A neutral indium vacancy (site 2 of 2) in monoclinic indium gallium antimonide In2GaSb3 [#4] (24-atom cell, from the pure elements) was studied in r²SCAN+D3(BJ) (remark: doubtful: it includes the strain energy of another functional's geometry), where its formation energy equals 2.8 eV.
Within GGA-PBEsol, the (100) face of tetragonal palladium aluminum germanide Pd7AlGe2 [#139] (4.0 Å film) is found to have a density of states within about 0.2 eV of the Fermi level of 0.525 states/eV per atom.
Within r²SCAN+D3(BJ), As substituting for S (site 2 of 4) in NbW3S4Te4 [Pm] (1 in 8) is found to have a density of states within about 0.4 eV of the Fermi level of 0.414 states/eV per atom.
Within HSEsol, a neutral hydrogen interstitial in orthorhombic PdAu14In intermetallic [#38] (32-atom cell) is found to have a density of states within about 0.4 eV of the Fermi level of 0.239 states/eV per atom.
Within mBEEF, Ru substituting for Pb in pyrite-type PbO2 [Pa-3] (1 in 8) (remark: doubtful: the moment doesn't fit the electron count, so bands are partly filled on this k-mesh) is found to have a net spin moment of the cell of 2.468 μB and a largest spin moment on one atom of 1.737 μB.
Within vdW-DF-cx, tetragonal WPtAu intermetallic [#129] is found to have a density of states within about 0.2 eV of the Fermi level of 0.436 states/eV per atom.
A substitutional silver impurity at the silicon site (site 1 of 2) in 4H-carborundum (2.78% Ag) was studied in PBEsol+D3, where its largest spin moment on one atom equals 0.274 μB.
Within r2SCAN meta-GGA, trigonal Ni3PdPt4Bi8 intermetallic [#164] is found to have a density of states within about 0.4 eV of the Fermi level of 0.527 states/eV per atom and an energy of mixing from NiPtBi2 and PdPtBi2 in the P-3m1 structure of 8.014 meV/atom.
monoclinic lanthanum platinum germanide La3Pt4Ge2 [#12] was studied in MACE-MPA-0 (machine-learned potential), where its shear modulus (Hill average) equals 19.07 GPa, its Young's modulus (Hill average) equals 53.00 GPa, its Poisson's ratio (Hill average) equals 0.390, its longitudinal speed of sound in a polycrystal equals 3.125 km/s, its transverse speed of sound in a polycrystal equals 1.328 km/s and its elastic Debye temperature equals 157.4 K.
Within r2SCAN meta-GGA, a substitutional selenium impurity at the phosphorus site in hexagonal gadolinium nickel phosphide GdNiP [#194] (1 in 12) is found to have a density of states within about 0.4 eV of the Fermi level of 0.359 states/eV per atom, a spin polarisation near the Fermi level of 29.59 %, a net spin moment of the cell of 87.04 μB and a largest spin moment on one atom of 6.866 μB.
Within r²SCAN+D3(BJ), a neutral As interstitial in InAl5As6 [C2] (48-atom cell) is found to have a net spin moment of the cell of 1 μB and a largest spin moment on one atom of 0.190 μB.
Within GGA-PBEsol, monoclinic Hf3ZrNi4Ga2Bi2 [#5] is found to have an electron effective mass of 0.52 electron masses.
Within WC, the (001) surface of LiCaSb [Pnma] (12.3 Å film) is found to have a surface energy of 0.9 J/m².
Within r2SCAN meta-GGA, triclinic lithium gallium germanide Li2Ga22Ge3 [#1] (close pair) (remark: doubtful) is found to have a density of states within about 0.4 eV of the Fermi level of 0.310 states/eV per atom.
Within r2SCAN meta-GGA, Sn substituting for Si in Ca2Pd6Si [R-3m] (1 in 4) is found to have a substitution energy of 1.4 eV.
Within r2SCAN meta-GGA, Sc5PdNi4 [P4/mmm] is found to have a lattice constant a of 3.174 Å and a lattice constant c of 15.93 Å.